| compound | symmetry | system | method | remark | result |
|---|---|---|---|---|---|
| Al2CaS4 | R-3m | +3% shear strain between [1-100] and [0001] | vdW-DF3-opt2 | - | strain energy 0.930 meV atom⁻¹; shear stress σ_s 0.456 GPa |
| Cs2F5Mo | P4/mmm | - | r²SCAN+D3(BJ)-ATM | not the ground state | E_f -2.88 eV/atom |
| Cu2HgSiSe4 | I-42m | - | r2SCAN | - | incompressibility 66 GPa |
| AgTe2Y | P2/m | - | r2SCAN | without LO-TO splitting | ω_max(Γ) 177 cm⁻¹ |